First-principles data

## Hf2ON2 in P1
r²SCAN results
ratio of bulk to shear moduli (K/G): 2.08
longitudinal speed of sound: 5.94 km/s
sound velocity vT (shear mode): 3.22 km/s
vm: 3.59 km/s
Debye temperature (ΘD): 458 K
minimum phonon thermal conductivity: 1.3 W m⁻¹ K⁻¹

## La2MgAlSe5 in Cmc2_1
r2SCAN+rVV10 results
theoretical Eg: 0.00 eV

## Rb2HPO4·2H2O in P21/c
HSE06 results
theoretical minimum direct band gap: 6.58 eV
theoretical E_gap with SO coupling: 6.56 eV

## Sr4ZnGa in P4/mmm
r2SCAN+rVV10 results
imaginary part of the interband dielectric function at 0.5 eV: 77
imaginary part of the interband dielectric function at 0.75 eV: 44
imaginary part of the interband dielectric function at 1 eV: 28
imaginary part of the interband dielectric function at 1.25 eV: 19
imaginary part of the interband dielectric function at 1.5 eV: 14
imaginary part of the interband dielectric function at 2 eV: 8.1

## C8H9N5O2S in P-1
r2SCAN+rVV10 results
volume: 9.9 Å³ per atom

## Na4MgGe2Se6 in C2
r²SCAN results
ΔE_hull: 0.0 meV per atom
E_coh: 3.28 eV per atom
density ρ: 3.87 g/cm^3

## Ca2Rh4ZnSb3 in P-4m2
r²SCAN results
imaginary part of the interband dielectric function at 0.5 eV: 56
imaginary part of the interband dielectric function at 0.75 eV: 36
imaginary part of the interband dielectric function at 1 eV: 35
imaginary part of the interband dielectric function at 1.25 eV: 27
imaginary part of the interband dielectric function at 1.5 eV: 20
imaginary part of the interband dielectric function at 2 eV: 14

## TaGaAl2 in I4/mmm
r²SCAN results
aluminum 3p occupation number per atom: 2.1
Al 3p-band center vs. EF (occupied states): -4.24 eV

## NaCa2C3H in P4/mbm
r2SCAN shifted to the HSE06 gap results
theoretical optical absorption onset relative to Eg: 0.53 eV
photon energy hν at the 10 per micron onset of direct absorption: 2.99 eV
α_direct at λ = 589 nm: 0.00 per μm
photovoltaic efficiency limit of a 0.5 μm film from direct optical transitions: 8.1 %

## Sc2Ni9Sn in P4/mmm
r²SCAN results
remark: metallic, and in good metals electrons carry most of the heat
ratio of bulk to shear moduli (K/G): 2.10
longitudinal speed of sound: 5.82 km/s
sound velocity vT (shear mode): 3.14 km/s
vm: 3.51 km/s
Debye temperature (ΘD): 450 K
minimum phonon thermal conductivity: 1.3 W m⁻¹ K⁻¹

## YBi7Ti6O24 in P1
r²SCAN results
44 component of the elastic stiffness tensor in Voigt notation: 51.5 GPa
55 component of the elastic stiffness tensor in Voigt notation: 63.9 GPa
66 component of the elastic stiffness tensor in Voigt notation: 55.1 GPa
14 component of the elastic stiffness tensor in Voigt notation: 8.6 GPa
15 component of the elastic stiffness tensor in Voigt notation: 1.8 GPa
16 component of the elastic stiffness tensor in Voigt notation: -5.8 GPa

## NpBr3Cl in Pmma
r2SCAN+rVV10 shifted to the HSE06 gap results
photon energy hν at the 1 per micron onset of direct absorption: 2.97 eV
theoretical optical absorption onset relative to Eg: 0.16 eV
photon energy hν at the 10 per micron onset of direct absorption: 4.16 eV
α_direct at λ = 589 nm: 0.00 per μm
photovoltaic efficiency limit of a 0.5 μm film from direct optical transitions: 4.7 %

## Pd3AuAl4 in R3
r²SCAN results
reflectance (λ = 450 nm): 54 %
reflectance (λ = 550 nm): 46 %
reflectance (λ = 633 nm): 49 %
reflectance (λ = 650 nm): 50 %

## K3PuSb2Te6 in C2/m, 121Sb Mössbauer parameters
r2SCAN+rVV10 results
isomer shift (IS) at the Sb site relative to InSb: -7.26 mm/s
quadrupolar coupling constant at the Sb nucleus: 0.80 mm/s
principal EFG component Vzz at the Sb site: -1.83 ×10²¹ V/m²
EFG asymmetry (Sb): 0.16

## CaLa2Au6 in P6/mmm
r²SCAN results
imaginary part of the interband dielectric function at 0.5 eV: 53
imaginary part of the interband dielectric function at 0.75 eV: 41
imaginary part of the interband dielectric function at 1 eV: 25
imaginary part of the interband dielectric function at 1.25 eV: 18
imaginary part of the interband dielectric function at 1.5 eV: 16
imaginary part of the interband dielectric function at 2 eV: 8.5

## Ba2RhPd3As4 in P-4m2
r²SCAN results
volume: 21.0 Å³ per atom

## Ru2NbIn in P4/mmm
r²SCAN results
ruthenium 4d occupation number per atom: 7.4
Ru 4d-band center vs. EF (occupied states): -3.01 eV
niobium 4d occupation number per atom: 3.9
Nb 4d-band center vs. EF (occupied states): -3.77 eV
indium 5s occupation number per atom: 1.0
In 5s-band center vs. EF (occupied states): -7.23 eV

## Tl2MnFeCl6 in C2/m
r2SCAN+U+rVV10 results
enthalpy of formation: -1.34 eV per atom

## La4SnAsTe2 in P2/m
r2SCAN+rVV10 results
bulk modulus B: 59 GPa

## MgCo3B2 in P6/mmm
r²SCAN results
width of the hyperbolic region: 0.00 eV
average interband ε₂ between 800 and 2500 nm: 26

## Sr2CuAu3Zn4 in P-4m2
r²SCAN results
size of the Cu NMR quadrupolar coupling CQ: 18.8 MHz
frequency of the uppermost Cu NQR line: 9.39 MHz

## Gd4RhCd in F-43m
r²SCAN results
magnetic moment: 0.62 μ_B/atom

## 2H-barium nickelate in P6_3/mmc
HSE06 results
theoretical minimum direct band gap: 3.24 eV
theoretical E_gap with SO coupling: 3.22 eV

## CaPdPtGa5 in Imm2
r²SCAN results
volume-normalized absorption cross section of a small nanosphere in water (400–700 nm): 16 μm²/μm³
volume-normalized absorption cross section of a small nanosphere in water (700–1350 nm): 3.9 μm²/μm³

## CaY2As2 in P4/mbm
r²SCAN results
average Bader charge of Y: 1.56 e
average Bader charge of As: -1.97 e

## ScPtP in P2_1/m
r²SCAN results
CIE 1976 lightness: 75
CIELAB red-green coordinate a*: 0.00
CIE 1976 b* coordinate: 1
CIE 1976 a,b chroma: 1

## Ti3NbB4 in Amm2
r²SCAN results
volume-normalized absorption cross section of a small nanosphere in water (400–700 nm): 12 μm²/μm³
volume-normalized absorption cross section of a small nanosphere in water (700–1350 nm): 5.2 μm²/μm³

## HfZr2Ti in I-4m2
r²SCAN results
free-carrier plasma energy without interband screening: 4.65 eV
lowest unscreened intraband plasma energy over electric-field directions: 4.56 eV
energy of the lowest plasmon mode: 8.40 eV
plasmonic FOM (−Re ε/Im ε) at 633 nm: 0.26
solar energy absorption of an opaque layer: 37 %
visible transmittance T_vis at a film thickness of 10 nm: 25 %

## Sr2AgSn in P4/mmm
r²SCAN results
silver 4d occupation number per atom: 9.9
Ag 4d-band center vs. EF (occupied states): -4.62 eV
tin 5s occupation number per atom: 1.7
Sn 5s-band center vs. EF (occupied states): -6.85 eV
tin 5p occupation number per atom: 3.9
Sn 5p-band center vs. EF (occupied states): -1.34 eV

## La3SnO6 in Cmc2_1
r²SCAN results
enthalpy of formation: -3.11 eV per atom

## MgNiRh4Ga2 in P4/mmm
r²SCAN results
enthalpy of formation: -0.58 eV per atom

## Tl2HgNp3O12 in C2/m
r2SCAN shifted to the HSE06 gap results
zero-frequency electronic refractive index: 2.14
electronic dielectric constant: 4.58
refractive index at 589 nm: 2.23
static electronic birefringence: 0.091
Δn(589 nm): 0.137
photon energy hν at the 1 per micron onset of direct absorption: 3.25 eV